DFT results

r²SCAN+rVV10 run on H2 on the 2×1 reconstructed Si(100) surface terminated by one F per dimer atom, undissociated, 0.85 molecules/nm² (remark: not checked against measurements) finished: adsorption energy (negative if bound) = -0.08 eV
r2SCAN meta-GGA run on amorphous In-Ga mixed oxide with a molar In-to-Ga ratio of 3:1, In atom (with a share of the trapped electrons; neighbours O at 2.04, 2.11 and 2.16 Å; nearest metal In at 2.84 Å; 3.18 Å from the defect) at interstitial H (charge -1; as a hydroxyl; nearest metals In at 2.6 Å, In at 2.6 Å, In at 2.7 Å, Ga at 2.8 Å and Ga at 2.9 Å) (remark: not checked against measurements; a learned potential made the glass; it may ionize in a larger cell; metals trap two of the electrons, and in HSE06 such forms are almost never as stable as charge +1; without the cell's charged background, about 0.2 eV higher per unit of positive charge; with the core hole its sign may differ) finished: initial-state In 1s binding-energy shift (relative to its element's mean in the defect-free film) = 0.16 eV, initial-state In 1s binding-energy shift (relative to the same atom without the defect) = -0.09 eV
r²SCAN+rVV10 on rescaled rev-vdW-DF2 geometries run on Ta substituting for one Al atom in the first atomic layer of Al-terminated γ-TiAl(110), planes indexed using the cell with four atoms (remark: the same calculation in rev-vdW-DF2 missed its lab check on pure metals; the slab may have a lower magnetic state) finished: substitution energy (Ta taken from solid Ta, Al returned to solid Al) = 1.91 eV, segregation energy (from the like site 5.5 Å deep, negative if this site is favored) = 0.69 eV
B3LYP-D4/C-PCM with no outer waters run on [Ru(C2H5O7P2)(OH)(H2O)3]- (solvent: water), octahedral, doublet, ligand bound by 2 phosphoryl O, protonated at alcohol O and phosphoryl O; ligand, in any protonation state: 1-hydroxyethane-1,1-diphosphonate finished: shortest bond length from Ru to the ligand's phosphoryl O = 2.018 Å, longest bond length from Ru to the ligand's phosphoryl O = 2.108 Å, bond length from Ru to hydroxide = 1.945 Å, shortest bond length from Ru to water = 2.106 Å, longest bond length from Ru to water = 2.121 Å
r²SCAN with half a core hole run on amorphous 5:1:6 indium-gallium-zinc oxide, O atom (neighbours Ga at 1.83 Å (which has 4 O), Zn at 1.96 Å (4 O), In at 2.04 Å (5 O)), quenched sample no. 1, free of defects, convolved with a 1 eV broadening function, energies calibrated on the observed peak of ZnO (remark: such values missed their lab check; a learned potential made the glass) finished: onset of the O K-edge absorption (where the cross-section reaches 0.25 Mb) = 532.04 eV, centroid of the O K-edge absorption (over 528 to 548 eV) = 538.94 eV, peak energy of the O K-edge absorption (the only peak) = 538.0 eV
r²SCAN + defect scattering theory run on WSi2 (I4/mmm), interstitial Cl atom (Cl_i) (remark: not checked against measurements; only the initial slope, as a whole at.% may add far less; may not be converged with the cell's size) finished: residual resistivity in the dilute limit (averaged over directions) = 50.9 μΩ cm per at.%, residual resistivity in the dilute limit (along a) = 42.7 μΩ cm per at.%, residual resistivity in the dilute limit (along c) = 67.1 μΩ cm per at.%
DFT-LDA run on wurtzite-structure GaN with 8.33% of its cation sites occupied by In, (0001) epitaxial film, -3% biaxial strain, alloy modeled by one Ga44In4N48 SQS (remark: not checked against measurements) finished: lattice constant a = 3.086 Å, lattice constant c = 5.266 Å
r2SCAN meta-GGA run on α-quartz SiO2 (P3221), Ge on Si's site next to interstitial F, charge -1 finished: Bader charge of O (mean over 2 atoms 1.9 Å from the defect's centre) = -1.46 e, Bader charge of O (one atom 2.0 Å from the defect's centre) = -1.48 e, Bader charge of Si (one atom 2.7 Å from the defect's centre) = 3.25 e, Bader charge of O (one atom 2.7 Å from the defect's centre) = -1.49 e, Bader charge of Si (one atom 2.9 Å from the defect's centre) = 3.25 e, Bader charge of O (mean over 3 atoms 3.1 Å from the defect's centre) = -1.63 e
PBE0-D3(BJ) run on gaseous InH(NMe2)2 finished: dipole moment = 0.12 D, HOMO energy = -5.61 eV, calculated HOMO-LUMO gap = 4.89 eV, zero-point energy = 442.0 kJ/mol, standard entropy at 298 K = 442 J/(mol K), harmonic wavenumber of the strongest infrared band = 2955 cm-1
harmonic transition-state theory on r²SCAN+rVV10//rev-vdW-DF2 run on reaction AlCpI2* → AlI2* + (Cp)* on Al/Ni-terminated NiAl(110) (remark: the same calculation in rev-vdW-DF2 missed its lab check on barriers) finished: log10 of the forward rate constant in s⁻¹ (200 °C) = 11.0, log10 of the forward rate constant in s⁻¹ (300 °C) = 11.0, log10 of the forward rate constant in s⁻¹ (400 °C) = 11.0, log10 of the backward rate constant in s⁻¹ (300 °C, per site at unit coverages) = 9.7, log10 of the reaction probability per collision from the gas (300 °C) = 0.0
scalar-relativistic CCSD(T) run on an isolated pair of neutral Br and Ta atoms, lowest electronic state found, relative to the separate atoms (remark: not checked against measurements; lacks spin-orbit coupling, which matters here) finished: interaction energy (1.1 Å apart) = 132.2 eV, interaction energy (1.2 Å apart) = 86.73 eV, interaction energy (1.3 Å apart) = 55.95 eV, interaction energy (1.4 Å apart) = 35.55 eV, interaction energy (1.5 Å apart) = 22.00 eV, interaction energy (1.6 Å apart) = 12.91 eV
r2SCAN meta-GGA run on amorphous 5:1:3 indium-gallium-zinc oxide, O atom (bonded to 2 In and 2 Zn at 1.95 to 2.19 Å) (the lower in coupling of 2 such), pristine, quenched model 2 (remark: such values missed their lab check; a learned potential made the glass) finished: quadrupole coupling C_Q of ¹⁷O = -1.64 MHz, field-gradient asymmetry η = 0.69